First-principles data

With r²SCAN + transition-state theory with r²SCAN vibrations, we obtain for Ni5Al3 (Cmmm) (0.2 at.% excess Al, with the a axis shorter than b) (remark: this method missed its lab check on diffusion in compounds; a lower path may exist) an E_a of the net-transport (non-tracer) diffusivity of Al along a at 300 °C of 3.20 eV, a log10 of the mass-transport (non-tracer) diffusion coefficient of Al along the a axis in cm²/s at 100 °C of -46.5, a log10 of the mass-transport (non-tracer) diffusion coefficient of Al along the a axis in cm²/s at 300 °C of -31.4, a log10 of the mass-transport (non-tracer) diffusion coefficient of Al along the a axis in cm²/s at 400 °C of -27.2, a frequency factor D_0 for net Al transport along a (not the tracer value) of 0.0007 cm²/s and an a-axis diffusion activation volume of Al for net transport, not tracer diffusion of 0.91 atomic volumes.
With PBEsol, we obtain for a free-standing 1.25 nm diameter [111] nanowire of Pt (Fm-3m) (55 atoms per repeat) (remark: this method missed its lab check on elements' work functions) an electron work function of 5.50 eV.